Formula & Space group & Functional & Cell volume per atom [Å³/atom] \\
\hline
SrCaHfRuO6 & I-4 & PBEsol & 12.3 \\